Calculated properties

When VWSe3Te in P3m1 is calculated with HSE06+D3(BJ), the heat of formation is -0.62 eV/atom.
When BGa2As2Sb in P3m1 is calculated with PBEsol0, the computed energy gap is 2.01 eV.
When Ti₂Ru₃Al intermetallic in P4/mmm is calculated with GGA-PBEsol, the lattice constant a is 3.032 angstrom, the cell length c is 9.019 angstrom, the ρ is 8.532 g/cm^3 and the nearest-neighbor distance averaged over all atoms is 2.607 angstrom.
We ran SCAN on CdCo₃Al₂ intermetallic in P4/mmm and found that its computed energy gap is 0.00 eV.
We ran r2SCAN+rVV10+SOC on GaB4As3PSb in P1 and found that its volume per atom is 15.5 A^3/atom.
When aluminum selenide in Cc (-1% (001) biaxial strain) is calculated with HISS, the computed energy gap is 3.47 eV. In the lab, unstrained Al2Se3 (α, monoclinic, Cc) shows a band gap of 3.1 eV.
We ran DFT-LDA on Li2TlAsO4 in I-42m (remark: doubtful: it includes the strain energy of another functional's geometry) and found that its heat of formation is -1.79 eV/atom.
We ran r2SCAN meta-GGA on MgLu₃Y₂ intermetallic in P4/mmm and found that its computed energy gap is 0.00 eV.
When PbSi₄C₄Sn in P3m1 is calculated with HSE06 hybrid DFT, the density of states within about 0.2 eV of the Fermi energy is 0.133 states/eV per atom.
We ran r2SCAN+rVV10 on the cadmium nickel oxide Cd₅NiO₆ in C2/m and found that its volume per atom is 12.2 A^3/atom.
We ran MS0 on Ta₃Nb₂Au intermetallic in P4/mmm and found that its heat of formation is -0.08 eV/atom.
We ran BEEF-vdW on Zn₃PCl₃ in Pm and found that its electron effective mass m* is 0.28 m_0.
We ran SevenNet-l3i5 (machine-learned potential) on Ta2ZnAl in I4/mmm (remark: without LO-TO splitting) and found that its highest phonon wavenumber at q = 0 (without LO–TO splitting) is 315 cm^-1.
We ran SevenNet-l3i5 (machine-learned potential) on the lead vanadium oxide Pb₂VO₄ in I4/mmm (remark: without LO-TO splitting) and found that its highest phonon wavenumber at q = 0 (without LO–TO splitting) is 509 cm^-1.
When the zirconium tin copper nitride ZrSn₂CuN in P4/mmm is calculated with r2SCAN+SOC, the volume per atom is 18.6 A^3/atom.
When In₄PAs₂Sb in P4̄m2 is calculated with r2SCAN meta-GGA, the heat of formation is -0.32 eV/atom.